hexagonal Hf3K2P7Pd9 [P-6] by r2SCAN => total magnetic moment per atom 0.0 μB/atom
tetragonal ordered Ge0.25Si0.75O2 [P-4] by r2SCAN => total magnetic moment per atom 0.0 μB/atom